- CsNaMgSe2 (cesium sodium magnesium selenide) (I-4m2, no. 119): DFT (r2SCAN) hole effective mass mh* harmonically averaged over directions 1.431 m0, median optical transition energy E_med 6.365 eV
- As2BaO8Ti (P-3, no. 147): MS0 (remark: doubtful) hole effective mass mh* harmonically averaged over directions 1.985 m0
- diphosphorus triselenide (P2Se3) (P-3m1, no. 164): r2SCAN+D3(BJ) (remark: doubtful: the gap is so narrow that the bands may be inverted) hole effective mass mh* harmonically averaged over directions 0.329 m0
- AlNO4 (P21): DFT (r2SCAN) (remark: doubtful) hole effective mass mh* harmonically averaged over directions 3.536 m0
- Li2IBr (I-42d): DFT (r2SCAN) hole effective mass mh* harmonically averaged over directions 1.470 m0, maximum phonon frequency at Γ (simulation cell) 354.3 cm-1
- KC2N2Br (C2/m): WC hole effective mass mh* harmonically averaged over directions 2.485 m0
- Al4As4GaP (Imm2, no. 44): r2SCAN+D3(BJ)-ATM+SOC hole effective mass mh* harmonically averaged over directions 0.262 m0
- ScPdAs (scandium palladium arsenide) (F-43m, no. 216): mBJ hole effective mass mh* harmonically averaged over directions 0.217 m0